DFT results

r2SCAN+rVV10 run on phosphosilicate glass with one P to eight Si (modelled as Si32P4O74), reaction P=O + HCl → P(Cl)-OH of one molecule with one P=O bond, at one 1.45 Å bond picked as typical, with the attacked P bonded to O at 1.45, O at 1.57, O at 1.57 and O at 1.58 Å, and the double bond's O to 1 P, at the transition state (remark: the glass is a bond-switching model) finished: Bader charge of the attacked P = 3.61 e, Bader charge of the double bond's O = -1.38 e, Bader charge of the molecule's Cl = -0.61 e, Bader charge of the transferred H = 0.66 e